| crystal | symmetry | case | functional | remark | result |
|---|---|---|---|---|---|
| Cu₂MgSiS₄(001) surface | I4̄2m | a half layer of Cu termination above 2 S | DFT (r2SCAN) | - | shift of the outer Cu atoms toward the vacuum, relative to the slab midplane -0.99 angstrom |
| NbNi0.5Cr0.5P | Pnma | random alloy | DFT (r2SCAN) | - | volume 13 A^3/atom |
| BaSiO₃ (barium metasilicate) | R3̄m | Co_{Si} center, site 6c at 0 0 0.38 | r²SCAN with HSE06 band edges | Its formation energy is below zero at every Fermi level, so either the crystal takes up this defect in bulk, or a competing phase that would limit it isn't listed | full width at half maximum of the emission band at 300 K for electron capture at charge 0 0.59 eV |
| Sr₃HgBr₈ | R3̄m | - | r²SCAN+rVV10 | - | E_exf 10.3 meV Å⁻²; energy cost per atom of exfoliating a layer 58 meV per atom; IE (monolayer) 7.53 eV |
| In2GaAs3 | I-4m2 | Ga and In on each other's sites, charge: 0 | r²SCAN+rVV10 | - | formation energy of a close antisite pair -0.12 eV |
| In0.633Bi0.367N | P63mc | random alloy | DFT (r2SCAN) | The cell didn't keep the structure that is given, since its atoms moved up to 1.6 Å from their sites, so its values are those of a distorted form | mixing energy per atom (ΔE_mix) 58.2 meV per atom; interaction parameter Ω 0.501 eV per shared site; crystallographic density Dx 7.88 g/cm3; relative excess volume V^E/V_Vegard -0.4 % |
| ordered GeSe₀.₇₅S₀.₂₅ | Pmn2₁ | - | DFT (r2SCAN) | - | volume 23 A^3/atom |
| In₃PO₄ | P6₃ | F_{O} center, site 6c at 0.13 0.55 0.62, in the growth that favours it most | r²SCAN with HSE06 band edges | - | midgap formation energy 1.27 eV |